Within RPBE//rev-vdW-DF2, the reaction SiCl2OC(CH3)(CHC(CH3)(O))* → acac* + SiCl2* on Si-terminated MnP-type RhSi(011) (axes b < a < c) (acac: acetylacetonate) (remark: the saddle has no imaginary mode on a rigid slab) is found to have an activation barrier relative to the adsorbed reactant of 0.67 eV.
Within RPBE//rev-vdW-DF2, the reaction MoO2* → MoO* + O* on Si-terminated Mo3Si(110) is found to have an activation barrier relative to the adsorbed reactant of 1.32 eV.
Within rev-vdW-DF2, the reaction cyclo[CCHCHCHCH]* → CHCHCHCCH* on Al-terminated RuAl(100) (remark: this method missed its lab check) is found to have an activation barrier relative to the adsorbed reactant of 1.89 eV.
Within r²SCAN+rVV10//rev-vdW-DF2, the reaction Mo(Cp)* → Mo* + (Cp)* on Mo(321) (remark: the same calculation in rev-vdW-DF2 missed its lab check) is found to have an activation barrier relative to the adsorbed reactant of 0.43 eV.
Within RPBE//rev-vdW-DF2, the elementary step CH₃C(C)(CH₃)NH₂* + * → CH₃C(CH₃)NH₂* + C* on Rh(111) (remark: the barrier may be too low, as DFT didn't follow the whole path) is found to have an activation barrier relative to the adsorbed reactant of 0.87 eV.
Within r²SCAN+rVV10//rev-vdW-DF2, SiH₂CH₃* → SiHCH₃* + H* on the Si-terminated (101̄1) surface of hexagonal MoSi₂ (remark: the same calculation in rev-vdW-DF2 missed its lab check) is found to have an activation barrier relative to the adsorbed reactant of 0.28 eV.
the reaction Al(CH3)2(Cp)* → Al(CH3)(Cp)* + CH3* on Al-terminated θ-CuAl2(001) was studied in rev-vdW-DF2 (remark: this method missed its lab check), where its activation barrier relative to the adsorbed reactant equals 0.16 eV and its apparent activation barrier, referenced to the gas-phase reactant equals -0.85 eV.
Within r²SCAN+rVV10//rev-vdW-DF2, the surface reaction cyclo[C(CH₃)CH₂CH₂CH₂CH₂](ads) → cyclo[C(CH₃)CH₂CH₂CH₂CH](ads) + H(ads) on Ru(0001) (remark: the same calculation in rev-vdW-DF2 missed its lab check) is found to have an activation barrier relative to the adsorbed reactant of 0.33 eV.
Within r²SCAN+rVV10//rev-vdW-DF2, splitting of chemisorbed SiH₂OCH(CH₃)₂ into adsorbed SiHOCH(CH₃)₂ and a hydrogen adatom on Si-terminated C54-type TiSi₂(111) (remark: the same calculation in rev-vdW-DF2 missed its lab check) is found to have an activation barrier relative to the adsorbed reactant of 0.37 eV.
Within rev-vdW-DF2, the reaction SiI3N(C(CH3)(NCH(CH3)2))(CH(CH3)2)* → iPr-amd* + SiI3* on Ni-terminated δ-Ni2Si(100) (axes b < a < c) (iPr-amd: N,N'-diisopropylacetamidinate) (remark: this method missed its lab check; a lower, chelated state may have been missed; the path may rise further; only an estimate, as no saddle converged; further bonds break past the saddle) is found to have an activation barrier relative to the adsorbed reactant of 0.05 eV.
the reaction Mo(NH2)Cl3* → Mo(NH2)Cl2* + Cl* on Mo/N-terminated β-Mo2N(001) was studied in optB88-vdW//rev-vdW-DF2 (remark: the same calculation in rev-vdW-DF2 missed its lab check), where its activation barrier relative to the adsorbed reactant equals 0.44 eV.
CH₃OH(ads) → CH₂OH(ads) + H(ads) on Si-terminated Mo₅Si₃(110) was studied in RPBE//rev-vdW-DF2, where its activation barrier relative to the adsorbed reactant equals 1.07 eV and its apparent activation barrier, referenced to the gas-phase reactant equals 1.13 eV.
Within rev-vdW-DF2, the surface reaction BHN(C(CH₃)(NCH(CH₃)₂))(CH(CH₃)₂)(ads) → BN(C(CH₃)(NCH(CH₃)₂))(CH(CH₃)₂)(ads) + H(ads) on Cu(111) (remark: this method missed its lab check) is found to have an activation barrier relative to the adsorbed reactant of 0.33 eV.
the reaction Ir(hfac)* → Ir* + hfac* on Ir(111) (hfac: hexafluoroacetylacetonate) was studied in r²SCAN+rVV10//rev-vdW-DF2 (remark: the same calculation in rev-vdW-DF2 missed its lab check; the barrier may be too low, as DFT didn't follow the whole path; DFT didn't follow the whole path), where its activation barrier relative to the adsorbed reactant equals 1.25 eV.
the reaction Sc(Cp)* → Sc* + (Cp)* on Al/Sc-terminated Al3Sc(111) was studied in rev-vdW-DF2 (remark: this method missed its lab check; a much lower path may exist; DFT didn't follow the whole path), where its activation barrier relative to the adsorbed reactant equals 1.83 eV.
Within r²SCAN+rVV10//rev-vdW-DF2, the reaction CH2OH* → HCHO* + H* on Si-terminated TaSi2(10-12) (remark: the same calculation in rev-vdW-DF2 missed its lab check) is found to have an activation barrier relative to the adsorbed reactant of 0.89 eV.
the reaction Ti(C6H6)(NH2)* → Ti(C6H6)* + NH2* on N/Ti-terminated TiN(100) was studied in rev-vdW-DF2 (remark: this method missed its lab check), where its activation barrier relative to the adsorbed reactant equals 1.52 eV.
Within r²SCAN+rVV10//rev-vdW-DF2, H₂O(ads) → OH(ads) + H(ads) on Al-terminated Al₃Ta(110) (remark: the same calculation in rev-vdW-DF2 missed its lab check) is found to have an activation barrier relative to the adsorbed reactant of 0.58 eV and an apparent activation barrier, referenced to the gas-phase reactant of -0.06 eV.
the surface reaction Ta(NH₃)Br₂(ads) → Ta(HBr)(NH₂)Br(ads) on N-terminated ε-TaN(101̄1) was studied in RPBE//rev-vdW-DF2 (remark: a lower path, on which other bonds change too, may exist; the barrier may be too low, as DFT didn't follow the whole path), where its activation barrier relative to the adsorbed reactant equals 1.93 eV.
the reaction Ir(Me-amd)* → Ir* + Me-amd* on Al/Ir-terminated IrAl(110) (Me-amd: N,N'-dimethylacetamidinate) was studied in RPBE//rev-vdW-DF2, where its activation barrier relative to the adsorbed reactant equals 1.04 eV.
Within rev-vdW-DF2, the surface reaction CH₃N_ads → CH₂N_ads + H_ads on single-crystal Co(0001) (remark: this method missed its lab check) is found to have an activation barrier relative to the adsorbed reactant of 0.71 eV.
TiF₄(ads) → TiF₃(ads) + F(ads) on Al-terminated Al₃Ti(110) was studied in r²SCAN+rVV10//rev-vdW-DF2 (remark: the same calculation in rev-vdW-DF2 missed its lab check), where its activation barrier relative to the adsorbed reactant equals 1.17 eV and its apparent activation barrier, referenced to the gas-phase reactant equals -1.52 eV.
Within rev-vdW-DF2, the reaction NiCp(NO)* → Ni(cyclo[CCHCHCHCH])(NO)* + H* on Ni/Si-terminated NiSi(111) (remark: this method missed its lab check) is found to have an activation barrier relative to the adsorbed reactant of 1.66 eV and an apparent activation barrier, referenced to the gas-phase reactant of -1.11 eV.
Within optB88-vdW//rev-vdW-DF2, the reaction Al(Me-amd)(CH3)* → Al(CH3)* + Me-amd* on Ni(111) (Me-amd: N,N'-dimethylacetamidinate) (remark: the same calculation in rev-vdW-DF2 missed its lab check) is found to have an activation barrier relative to the adsorbed reactant of 0.48 eV.